Simulation summary

r2SCAN on HSE06 geometries predicts that a complex of a scandium-on-hafnium substitution and a magnesium-on-hafnium substitution in HfO₂ (Pca2₁, #29) (charge 0, spin 1/2, about C1 symmetry, nucleus: Hf with 7 O at 2.03 to 2.26 Å, 4.61 Å from the atom with the most spin) (remark: a lower, rearranged state exists; the electron may be partly the host's own; the isotropic part lacks core polarization) has a ¹⁷⁷Hf isotropic hyperfine parameter a_iso of 4.03 MHz and a dipolar ¹⁷⁷Hf hyperfine coupling constant T (A∥ = a_iso + 2T) of 1.55 MHz.